Simulation summary

compound; space group; case; functional; remark; result; measured
intermetallic LuNiGa2(010) surface; Cmcm, no. 63; -; RPBE; -; RPBE molecular adsorption energy of CO2 -1.47 eV; -
Cu2ZnGeTe3S(001) surface; Cm, no. 8; -; DFT (r2SCAN); -; specific surface energy 0.39 J/m2; -
Ba2In2O5; Ima2; -; G0W0 from r2SCAN (with r2SCAN's spin-orbit coupling added); -; calculated difference between the direct and fundamental band gaps (G0W0+SOC) 0.00 eV; -
hatchite (TlAgPbAs2S5); -; -; DFT (r2SCAN); -; "volumetric mass density 5.55 g/cm3; decomposition energy ΔEd (compound minus competing phases) -7 meV/atom; atomisation energy per atom 3.16 eV/atom"; density = 5.81 g/cm³ (hatchite)
NaMnGe2O6; C2/c; -; r2SCAN+U; -; compression modulus 93 GPa; -
intermetallic Zr6Co23; Fm-3m, no. 225; -; DFT (r2SCAN); -; "shear modulus 88 GPa; modulus of elasticity 226 GPa"; -
intermetallic CaPd3Ga2; P6/mmm, no. 191; neutral Ga monovacancy (VGa); r2SCAN with the RPA's correction; -; Ga vacancy formation energy with RPA correction 2.22 eV; -
Ca8InCr7F40; P-1; -; r2SCAN+U; -; "volumetric mass density 3.22 g/cm3; decomposition energy ΔEd (compound minus competing phases) 13 meV/atom"; -
Th2Al3Si4 (thorium aluminum silicide); Cmce, no. 64; (111) slab; DFT (r2SCAN); -; work function 4.21 eV; -
cubic barium tin oxide(211) surface; -; -; DFT (r2SCAN); -; specific surface energy 1.40 J/m2; -
Rh4GaSi3; Pm; -; DFT (r2SCAN); -; formation enthalpy -0.77 eV/atom; -
PrZrN2; R-3m; -; DFT (r2SCAN); -; average volume per atom 14.4 Å³ per atom; -
CsGaS2-mC16(130) surface; -; -; DFT (r2SCAN); -; specific surface energy 0.19 J/m2; -
CdRh2O4; Pnma; (201) surface; DFT (r2SCAN); may be polar; specific surface energy 1.60 J/m2; -
ZrBi; Cmcm; -; DFT (r2SCAN); -; "shear modulus 53 GPa; modulus of elasticity 132 GPa"; -
Zn2Si2SbAs3; C2; Cu on Zn's site; the study of a defect (r2SCAN, against HSE06's band edges); -; E_f(defect) at EF = (EV + EC)/2 for the most favorable chemical potentials 0.44 eV; -